optB86b-vdW on r2SCAN geometries predicts that Rh solute in Al3Ni2 (P-3m1) (Δμ_i ≤ 0 and vacancy E_f ≥ 0 as the only bounds on the rich limits, no limits from other compounds) (remark: the same calculation in r2SCAN missed its lab check; this route is in doubt) has an equilibrium activation energy Q for diffusion via Al vacancies in the Ni-rich limit, measured from its lowest-energy site of 3.44 eV and a Q (V_Al mechanism, equilibrium, Al-rich, from the most stable site) of 7.04 eV.

HSE06 on r2SCAN geometries gives BP (F-43m) with Ge on 6.25% of the B sites (2.7×10²¹ cm⁻³) (periodic array of neutral dopants, at the undoped r2SCAN lattice, no spin-orbit coupling) (remark: this method missed its lab check) a calculated bandgap shift of the undoped host with the same number of added electrons and a uniform compensating background of -0.070 eV, an optical mass m_opt with the donors replaced by host atoms and jellium at the same free-electron count of 0.426 mₑ and a Drude plasma frequency of the pristine host with the same electron concentration and a uniform compensating background of 2.95 eV.

r2SCAN gives an In atom (neighbours O at 2.17, 2.18, 2.21, 2.21, 2.29 and 2.30 Å; nearest metal Zn at 3.02 Å; 7.31 Å from the defect) at an O vacancy holding one H (charge 0; as H on metal; the missing O was bonded to 3 In; nearest metals In at 2.1 Å, In at 2.2 Å, In at 2.3 Å, Ga at 3.0 Å and Zn at 3.4 Å) in amorphous In-Ga-Zn-O (In:Ga:Zn = 4:2:3) (remark: not checked against measurements; a learned potential made the glass; it may ionize in a larger cell; this method's Ga and In couplings were 30 to 70% too small in two measured radicals; the isotropic part lacks core polarization; this form is never the stable one in HSE06) an a_iso(¹¹⁵In) of 114 MHz, a smallest-magnitude principal value of the ¹¹⁵In hyperfine tensor of 113 MHz, a principal value of A(¹¹⁵In) with the second-largest magnitude of 113 MHz and a largest-magnitude principal value of the ¹¹⁵In hyperfine tensor of 116 MHz.

binary-encounter-Bethe (BEB) theory on G0W0 levels//ωB97X-D3(BJ) gives gaseous ZnHMe (name: hydrido(methyl)zinc) (remark: not checked against measurements) a total electron-impact ionization cross section Q_ion(12 eV) of 0.287 Å², a total electron-impact ionization cross section Q_ion(15 eV) of 1.06 Å², a total electron-impact ionization cross section Q_ion(20 eV) of 2.55 Å², a total electron-impact ionization cross section Q_ion(30 eV) of 4.66 Å², a total electron-impact ionization cross section Q_ion(50 eV) of 6.37 Å² and a total electron-impact ionization cross section Q_ion(70 eV) of 6.79 Å².